optB88-vdW predicts that a neutral vacancy on the titanium sublattice (VTi) (next to 6 N) in Ti₃CN₂ (No. 129) (supercell of 48 atoms) has a mean density of states in a window of roughly ±0.4 eV centred on E_F of 0.319 states/eV per atom. r2SCAN+D3(BJ)-ATM predicts that a neutral C interstitial in Ca3MgPd8 (Cm) (36-atom cell) has a mean density of states in a window of roughly ±0.4 eV centred on E_F of 0.470 states/eV per atom. r²SCAN predicts that a neutral vacancy on the boron sublattice (VB) (next to 2 B, 4 Fe and 4 Ni) in FeNi₃B₂ (No. 5) (supercell of 36 atoms) has a mean density of states in a window of roughly ±0.4 eV centred on E_F of 0.594 states/eV per atom, a spin polarization around the Fermi energy of -33.25 %, a net spin magnetic moment per cell of 19 μB and a largest local magnetic moment (spin contribution) of 2.771 μB. LDA gives a neutral magnesium-on-copper antisite (MgCu) in MgScNiCu (No. 216) (supercell of 32 atoms) a mean density of states in a window of roughly ±0.4 eV centred on E_F of 0.673 states/eV per atom.